Q: What does GGA-PBE give for wurtzite gallium arsenide in P63mc, no. 186 (-2.4% biaxial strain in the (0001) plane)?
A: The lowest zone-center optical phonon frequency (negative if imaginary) is 55.28 1/cm.

Q: What does MACE-MPA-0 (machine-learned potential) give for ScPb2TaO6 in Amm2?
A: The lowest zone-center optical phonon frequency (negative if imaginary) is 38.96 1/cm.

Q: What does MACE-MPA-0 (machine-learned potential) give for SrBaHf2O6 in Fm-3m?
A: The lowest zone-center optical phonon frequency (negative if imaginary) is -117.9 1/cm.

Task: estimate the PET-MAD-S 1.6 (machine-learned potential) result for wurtzite indium phosphide (at 0.5 GPa).
Answer: lowest zone-center optical phonon frequency (negative if imaginary) 53.14 1/cm

Task: estimate the MACE-MPA-0 (machine-learned potential) result for Sr2AgTlO4 in P4/mmm, no. 123.
Answer: lowest zone-center optical phonon frequency (negative if imaginary) -120.0 1/cm

Q: What does PET-OMat-S (machine-learned potential) give for Cs5AgSe3 in P-62m, no. 189?
A: The lowest zone-center optical phonon frequency (negative if imaginary) is 17.51 1/cm.

Task: estimate the GGA-PBE result for orthorhombic tridymite (silica) in C2221, no. 20 (+0.8% uniaxial strain along [100]).
Answer: lowest zone-center optical phonon frequency (negative if imaginary) 33.07 1/cm

Q: What does MACE-MPA-0 (machine-learned potential) give for Sr2InTaO6 in P4/mmm, no. 123?
A: The lowest zone-center optical phonon frequency (negative if imaginary) is -114.9 1/cm.

Task: estimate the r²SCAN result for cubic ruthenium diselenide.
Answer: lowest zone-center optical phonon frequency (negative if imaginary) 139.3 1/cm

Q: What does DFT-LDA give for SiGe in P-3m1, no. 164 (-4.5% uniaxial strain along [0001])?
A: The lowest zone-center optical phonon frequency (negative if imaginary) is 58.16 1/cm.

Task: estimate the GFN1-xTB (tight binding) result for β-tin Si in I41/amd.
Answer: lowest zone-center optical phonon frequency (negative if imaginary) 134.0 1/cm

Q: What does GGA-PBEsol give for GeSi3O8 in Immm, no. 71 (-0.75% biaxial strain in the (001) plane)?
A: The lowest zone-center optical phonon frequency (negative if imaginary) is 194.5 1/cm, the average high-frequency dielectric constant is 3.631 and the zero-frequency electronic refractive index (directional average) is 1.906.

Task: estimate the PET-OMat-S (machine-learned potential) result for an ultrathin sheet of rhenium ditelluride.
Answer: lowest zone-center optical phonon frequency (negative if imaginary) 119.4 1/cm

Task: estimate the PET-OMat-S (machine-learned potential) result for SrSnSe2 in R-3m, no. 166.
Answer: lowest zone-center optical phonon frequency (negative if imaginary) 46.14 1/cm

Q: What does PBE+D3(BJ) give for KPb2PCl2 in P-6m2, no. 187 (at 8 GPa)?
A: The lowest zone-center optical phonon frequency (negative if imaginary) is 58.79 1/cm.

Task: estimate the PET-MAD-S 1.6 (machine-learned potential) result for CdZnSeTe in P3m1, no. 156 (-3% uniaxial strain along [1-100]).
Answer: lowest zone-center optical phonon frequency (negative if imaginary) 39.40 1/cm

Task: estimate the rVV10 result for SnO in Pmn21 (-1.2% biaxial strain in the (010) plane).
Answer: lowest zone-center optical phonon frequency (negative if imaginary) 94.13 1/cm

Q: What does GGA-PBE give for O3-NaRuO2 (-1.5% uniaxial strain along [0001])?
A: The lowest zone-center optical phonon frequency (negative if imaginary) is 178.4 1/cm.

Q: What does GGA-PBE give for ScAlN2 in R-3m, no. 166?
A: The lowest zone-center optical phonon frequency (negative if imaginary) is 205.3 1/cm.

Q: What does PET-OMAD-S (machine-learned potential) give for an ultrathin sheet of germanium selenide (+4.8% uniaxial strain along a shortest lattice vector, other dimensions held)?
A: The lowest zone-center optical phonon frequency (negative if imaginary) is 70.04 1/cm.

Q: What does GFN1-xTB (tight binding) give for hexagonal-diamond germanium in P63/mmc, no. 194 (-1% uniaxial strain along [11-20])?
A: The lowest zone-center optical phonon frequency (negative if imaginary) is 48.41 1/cm.

Q: What does GGA-PBEsol give for Ta3VO10 in Amm2, no. 38 (+1.5% shear strain between [001] and [100])?
A: The lowest zone-center optical phonon frequency (negative if imaginary) is -97.76 1/cm, the average high-frequency dielectric constant is 4.685 and the zero-frequency electronic refractive index (directional average) is 2.165.

Q: What does PBE+D3 give for zinc-blende GaP in F-43m (+2% uniaxial strain along [110], other dimensions held)?
A: The lowest zone-center optical phonon frequency (negative if imaginary) is 338.4 1/cm.

Task: estimate the GGA-PBE result for rock-salt titanium carbide (+1.5% biaxial strain in the (001) plane).
Answer: lowest zone-center optical phonon frequency (negative if imaginary) 475.8 1/cm